crystal; space group; functional; remark; result
Rh₂Cu; I4/mmm; PET-OMat-S (machine-learned potential); -; volume 13.5 Å³ per atom
Cd₂HgZnS₄; R3m; r²SCAN; doubtful; "mean lattice thermal conductivity at 300 K 2.047 W/(m K); lattice thermal conductivity along the c axis at 300 K 1.094 W/(m K); mean lattice thermal conductivity at 300 K with a single isotope of each element 2.086 W/(m K)"